Simulation summary

HSE06's gap, shifted by Allen-Heine-Cardona theory (r2SCAN) and a learned potential's expansion (of a structure that only it relaxed) predicts that Mg2AlGe2P5 (space group C2221) has a 300 K electronic band gap with lattice vibrations treated in r²SCAN of 1.95 eV.